Calculated properties

C2GeSi3(1 0 0) surface (Imm2), 4.9 Å film | PBE | work function Φ 5.14 eV
MoP3TaW(0 1 0) surface (Amm2), 9.7 Å film | PBE | work function Φ 4.21 eV